First-principles data

## SiO2(101) (α-cristobalite, 4.9 single silanols/nm²), band of the O-H stretch of weakly hydrogen-bonded OH bonded to Si (one mode per cell) at the reacting site after the step O-H* + Si(nPr)(OMe)3 → O-Si(OMe)3* + C3H8, slab model with a cell area of 1.6 nm²
r2SCAN+rVV10 results
remark: the product may have lower forms
average interatomic distance in the bonds that stretch: 0.967 Å
longitudinal interatomic force constant (Cartesian IFC) of the bond: 47.7 eV/Å²
H-bond contact distance between H and O: 2.39 Å